First-principles data

1. beta-silicon nitride, C_{i} center, charge +4: r2SCAN (remark: such values missed their lab check) initial-state N 1s core-level binding energy shift relative to the pristine crystal, averaged over 2 atoms at 3.0 Å from the defect center (lower value of 2 inequivalent site types at that distance) 2.08 eV, initial-state N 1s core-level binding energy shift relative to the pristine crystal, averaged over 2 atoms at 3.0 Å from the defect center (higher value of 2 inequivalent site types at that distance) 2.26 eV